PET-OMat-S (machine-learned potential) gives Au incorporated on the Ru sublattice (AuRu) in RuLa3 in Pnma (1 in 8) a ΔE_sub of -0.92 eV.